Calculated properties

At the DFT-PBEsol level, the (112̄0) facet of rhombohedral Ge4 Se4 Sn1 Te1 (R3m, rhombohedral) (6.0 Å slab) shows an electron affinity (EA) of 4.3 eV.
According to r2SCAN+rVV10, cobalt replacing rhodium (Co_Rh) in a sheet of Al1 Cl6 Rh1 (1 in every 4 substituted) has an ionization potential of 7.3 eV.
According to AM05, cubic Hf1 Ni1 Pd1 Sn1 (F4̄3m, cubic) (remark: doubtful: it includes the strain energy of another functional's geometry) has a ΔE_mix vs. Fm3̄m HfPd₂Sn and Fm3̄m HfNi₂Sn of 39.04 meV atom⁻¹.
At the DD-PBE0 level, Er substituting for Al (site 2 of 4) in Al6N5As (R3) (1 in 12) shows a computed energy gap between occupied and unoccupied states of 3.019 eV, a total spin magnetic moment of the cell of 3 μ_B and a maximum local spin moment of 2.950 μ_B.
According to DFT-HSE06, germanium replacing gallium (Ge_Ga) (site 1 of 3) in orthorhombic Ca2 Ga4 In1 Pt3 (C222, orthorhombic) (1 in every 12 substituted) has an electronic DOS in a window of about ±0.4 eV centered on the Fermi energy of 0.378 states/eV per atom.
According to DFT-PBEsol, the (110) facet of tetragonal Co1 Ni4 Rh4 (I4/mmm, tetragonal) (10.8 Å slab) has an average distance from each atom to its closest neighbor of 2.464 angstrom, a height difference between the highest and lowest nuclei in the film of 8.958 angstrom and a minimum atomic pair distance r_min of 2.416 angstrom.
According to r2SCAN+SOC, the (112̄0) facet of hexagonal C2 Ga1 Ta4 Zn1 (P6̄m2, hexagonal) (4.6 Å slab) (remark: doubtful: it includes the strain energy of another functional's geometry) has a γ_surf of 2.7 J m-2.
According to r2SCAN+SOC, the (101̄0) facet of hexagonal Ir1 Sc1 Y1 (P6̄2m, hexagonal) (6.1 Å slab) has a computed E_gap of 0.0 eV.